C8H32B6CrO2 (P21/c, no. 14), pressure: 3 GPa
functional: DD-PBE0
remark: not the ground state; doubtful: the run may have ended in a false, metastable or unconverged electronic or spin state
net spin moment: 0.04 μB per atom